Computed values

1. HfTi3S8 (R-3m): HSE (remark: doubtful: it includes the strain energy of another functional's geometry) energy of mixing from TiS2 and HfS2 in the Fd-3m structure 8.239 meV/atom